We ran optB86b-vdW on r2SCAN geometries on Pd migration by the vacancy mechanism in Ru2Al3 (I4/mmm) (starting from Pd on Al's site and a vacancy of Al, whose lowest pair has Pd moved to Ru's site) (remark: the same calculation in r2SCAN missed its lab check; an upper bound) and found that its activation energy of diffusion at a fixed vacancy concentration is 0.76 eV. When vacancy-assisted Cr migration in N₃Nb₄ (#139) (on Nb's site, paired with a vacancy of Nb) is calculated with PBEsol on r2SCAN geometries (remark: the same calculation in r2SCAN missed its lab check), the activation energy of diffusion at a fixed vacancy concentration is 3.05 eV. When vacancy-assisted Cr migration in B₂Ta (#191) (on Ta's site, paired with a vacancy of Ta) is calculated with r²SCAN (remark: this method missed its lab check; the ideal crystal is unstable in this method), the activation energy of diffusion at a fixed vacancy concentration is 5.50 eV. When vacancy-assisted Ge migration in NV (#187) (on V's site, paired with a vacancy of V) is calculated with r²SCAN (remark: this method missed its lab check; a structure wasn't relaxed in its final electronic state), the activation energy of diffusion at a fixed vacancy concentration is 2.09 eV. We ran RPBE on r2SCAN geometries on vacancy-assisted La migration in AlRu (#221) (starting from La on Ru's site and a vacancy of Ru, whose lowest pair has La moved to Al's site) (remark: the same calculation in r2SCAN missed its lab check; an upper bound) and found that its activation energy of diffusion at a fixed vacancy concentration is 1.75 eV. We ran r²SCAN on vacancy-assisted Ir migration in NZr (#225) (on N's site, paired with a vacancy of N) (remark: this method missed its lab check) and found that its activation energy of diffusion at a fixed vacancy concentration is 3.35 eV. We ran optB86b-vdW on r2SCAN geometries on Hf migration by the vacancy mechanism in V2AlC (P63/mmc) (on Al's site, paired with a vacancy of Al) (remark: the same calculation in r2SCAN missed its lab check) and found that its activation energy of diffusion at a fixed vacancy concentration is 0.85 eV. We ran PBEsol on r2SCAN geometries on vacancy-assisted Zn migration in AlRh (#221) (on Rh's site, paired with a vacancy of Rh) (remark: the same calculation in r2SCAN missed its lab check; an upper bound) and found that its activation energy of diffusion at a fixed vacancy concentration is 3.37 eV. When vacancy-assisted Co migration in Pd₂Si (#189) (on Pd's site, paired with a vacancy of Pd) is calculated with RPBE on r2SCAN geometries (remark: the same calculation in r2SCAN missed its lab check; a lower path may be missing), the activation energy of diffusion at a fixed vacancy concentration is 1.35 eV. We ran PBEsol on r2SCAN geometries on vacancy-assisted Sc migration in HfN (#225) (on Hf's site, paired with a vacancy of Hf) (remark: the same calculation in r2SCAN missed its lab check) and found that its activation energy of diffusion at a fixed vacancy concentration is 4.82 eV. We ran PBEsol on r2SCAN geometries on Sb migration by the vacancy mechanism in RuSi (Pm-3m) (starting from Sb on Ru's site and a vacancy of Ru, whose lowest pair has Sb moved to Si's site) (remark: the same calculation in r2SCAN missed its lab check; may not be converged with the cell's size; an upper bound) and found that its activation energy of diffusion at a fixed vacancy concentration is 2.68 eV. We ran r²SCAN on Mg migration by the vacancy mechanism in Ti2AlC (P63/mmc) (on Al's site, paired with a vacancy of Al) (remark: this method missed its lab check) and found that its activation energy of diffusion at a fixed vacancy concentration is 0.87 eV. We ran PBEsol on r2SCAN geometries on vacancy-assisted Ir migration in C₂SiTi₃ (#194) (on Si's site, paired with a vacancy of Si) (remark: the same calculation in r2SCAN missed its lab check) and found that its activation energy of diffusion at a fixed vacancy concentration is 0.66 eV. When vacancy-assisted Bi migration in AlMo₃ (#223) (on Mo's site, paired with a vacancy of Mo) is calculated with r²SCAN (remark: this method missed its lab check; an upper bound), the activation energy of diffusion at a fixed vacancy concentration is 2.08 eV. We ran optB86b-vdW on r2SCAN geometries on vacancy-assisted Rh migration in NTa (#187) (on Ta's site, paired with a vacancy of Ta) (remark: the same calculation in r2SCAN missed its lab check) and found that its activation energy of diffusion at a fixed vacancy concentration is 2.74 eV. When vacancy-assisted In migration in Ni₃Si (#221) (starting from In on Ni's site and a vacancy of Ni, whose lowest pair has In moved to Si's site) is calculated with RPBE on r2SCAN geometries (remark: the same calculation in r2SCAN missed its lab check; an upper bound), the activation energy of diffusion at a fixed vacancy concentration is 0.60 eV. When Cu migration by the vacancy mechanism in IrSi (Pnma) (on Si's site, paired with a vacancy of Si, axes b < a < c) is calculated with PBEsol on r2SCAN geometries (remark: the same calculation in r2SCAN missed its lab check), the activation energy of diffusion at a fixed vacancy concentration is 0.54 eV. We ran optB86b-vdW on r2SCAN geometries on vacancy-assisted Ir migration in B₂Zr (#191) (on Zr's site, paired with a vacancy of Zr) (remark: the same calculation in r2SCAN missed its lab check; may not be converged with the cell's size) and found that its activation energy of diffusion at a fixed vacancy concentration is 4.07 eV. We ran RPBE on r2SCAN geometries on vacancy-assisted Mg migration in Al₂Au (#225) (on Al's site, paired with a vacancy of Al) (remark: the same calculation in r2SCAN missed its lab check) and found that its activation energy of diffusion at a fixed vacancy concentration is 0.88 eV. We ran r²SCAN on Ge migration by the vacancy mechanism in Nb2N (P-31m) (on Nb's site, paired with a vacancy of Nb) (remark: this method missed its lab check) and found that its activation energy of diffusion at a fixed vacancy concentration is 2.45 eV. We ran PBEsol on r2SCAN geometries on vacancy-assisted Ge migration in Al₃Ni₂ (#164) (starting from Ge on Ni's site and a vacancy of Ni, whose lowest pair has Ge moved to Al's site) (remark: the same calculation in r2SCAN missed its lab check; an upper bound) and found that its activation energy of diffusion at a fixed vacancy concentration is 2.54 eV. We ran optB86b-vdW on r2SCAN geometries on vacancy-assisted In migration in CZr (#225) (on C's site, paired with a vacancy of C) (remark: the same calculation in r2SCAN missed its lab check) and found that its activation energy of diffusion at a fixed vacancy concentration is 3.32 eV. We ran PBEsol on r2SCAN geometries on W migration by the vacancy mechanism in Ni2Si (Pnma) (on Ni's site, paired with a vacancy of Ni, axes b < a < c) (remark: the same calculation in r2SCAN missed its lab check) and found that its activation energy of diffusion at a fixed vacancy concentration is 1.64 eV. We ran PBEsol on r2SCAN geometries on Sb migration by the vacancy mechanism in IrAl (Pm-3m) (on Al's site, paired with a vacancy of Al) (remark: the same calculation in r2SCAN missed its lab check; may not be converged with the cell's size; an upper bound) and found that its activation energy of diffusion at a fixed vacancy concentration is 1.45 eV.